Computed values

compound, space group, system, functional, remark, surface energy [J/m2], measured
L1₁-ordered PtCu(11-20) surface, -, thickness t = 9.6 Å, PET-OMAD-S (machine-learned potential), -, 2.1, -
VCoSi, Pnma, "(010) surface, 3.6 Å film", r2SCAN meta-GGA, doubtful: it includes the strain energy of another functional's geometry, 2.7, -
Bi2Se3, Pnma, "(100) surface, 5.8 Å film", PBEsol+D3, doubtful: it includes the strain energy of another functional's geometry, 0.4, -
stishovite (silicon dioxide), P4_2/mnm, "(100) face, thickness t = 4.2 Å", SevenNet-l3i5 (machine-learned potential), -, 1.0, "SiO2 (amorphous): mean surface energy = 0.259 J/m² (296 K, surface in air, HF solution calorimetry)"
TiCu(11-20) surface, P-6m2, thickness t = 7.9 Å, DFT (PBEsol), -, 1.8, -
Ga3AlAs4, P3m1, "(11-20) surface, 8.0 Å film", PET-OMat-S (machine-learned potential), -, 0.5, -
B2 MgAu(110) surface, -, thickness t = 9.2 Å, DFT (PBEsol), -, 1.0, -
ordered Cd0.2Zn0.8Se(100) surface, I-4m2, thickness t = 4.1 Å, DFT-LDA, doubtful: it includes the strain energy of another functional's geometry, 0.5, -
dicalcium nitride (Ca2N), R-3m, "(11-20) face, thickness t = 7.1 Å", PET-OMAD-S (machine-learned potential), -, 0.6, -
beta-gallium(III) oxide(100) surface, -, thickness t = 6.0 Å, PBE+D3, doubtful: it includes the strain energy of another functional's geometry, 0.7, -
CaMoS2Cl(100) surface, I-4m2, thickness t = 3.8 Å, PET-OMat-S (machine-learned potential), -, 0.5, -
Au2Cu(0001) surface, P-3m1, thickness t = 13.3 Å, EAM (force field), -, 1.2, -
clausthalite (lead(II) selenide), -, "(110) face, thickness t = 8.6 Å", revPBE, doubtful: it includes the strain energy of another functional's geometry, 0.2, -
In2Al2BAs5(010) surface, Cm, thickness t = 7.9 Å, PET-MAD-S 1.6+D3(BJ) (machine-learned potential), -, 0.7, -
Cu, Fm-3m, "(001) surface, 10.7 Å film", CHGNet 0.3.0 (machine-learned potential), -, 1.0, "Cu (fcc, Fm-3m): mean surface energy = 1.75 J/m²"
MgO, Fm-3m, "(001) surface, 4.2 Å film", PET-OMat-S+D3(BJ) (machine-learned potential), -, 1.3, "surface energy = 1.2 J/m² ((001) face, extrapolated to 0 K, cleavage or contact angle)"
B2AlN3(100) surface, I-4m2, thickness t = 8.2 Å, SCAN, doubtful: it includes the strain energy of another functional's geometry, 2.2, -
Nb2CN(010) surface, Pmmn, thickness t = 8.8 Å, PET-OMAD-S (machine-learned potential), -, 1.3, -
zinc blende cadmium sulphide(110) surface, F-43m, thickness t = 6.3 Å, DFT (PBEsol), doubtful: it includes the strain energy of another functional's geometry, 0.5, -
chalcopyrite copper gallium selenide(110) surface, -, thickness t = 5.9 Å, r2SCAN meta-GGA, -, 0.4, -
barium tungstate (BaWO4), I4_1/amd, "(110) face, thickness t = 8.5 Å", DFT (PBE), -, 0.5, -
ordered In0.5Ga0.5Sb(11-20) surface, P3m1, thickness t = 6.7 Å, PBE+D3(BJ), -, 0.5, -
Ru2Rh(001) surface, C2/m, thickness t = 12.3 Å, r2SCAN meta-GGA, -, 2.6, -
PbSO3, P21/m, "(010) surface, 8.0 Å film", MACE-MPA-0 (machine-learned potential), -, 0.3, -